Compound; Symmetry; System; Functional; Median MFP of heat-carrying phonons [nm]; Median phonon group velocity (heat-carrying modes) [km s⁻¹]; Median τ of heat-carrying phonons [ps]
Nd4Cu2O7 (neodymium copper oxide); No. 12; 300 K; DFT-r2SCAN; 5.3; 2.7; 2.6
SrYAgTe3 (strontium yttrium silver telluride); No. 11; 300 K; r2SCAN+rVV10; 14; 1.6; 10
FeAlTiO5 (iron aluminum titanium oxide); No. 36; 300 K; r2SCAN+U; 81; 4.4; 14
Sc3MoO6 (scandium molybdenum oxide); No. 148; 300 K; r2SCAN+U; 64; 3.8; 15